* triclinic C6H10CuN8O6 [P-1, triclinic]: r²SCAN+rVV10 elastic constant (C44) 15.4 GPa, elastic constant (C55) 15.9 GPa, elastic constant (C66) 19.7 GPa, elastic constant (C14) 0.5 GPa, elastic constant (C15) 10.1 GPa, elastic constant (C16) 16.2 GPa
* monoclinic Rb2YBiS4 [P2/m, monoclinic]: r²SCAN+rVV10 elastic constant (C44) 29.4 GPa, elastic constant (C55) 29.7 GPa, elastic constant (C66) 31.8 GPa, elastic constant (C15) -12.2 GPa, elastic constant (C25) 12.6 GPa, elastic constant (C35) 0.2 GPa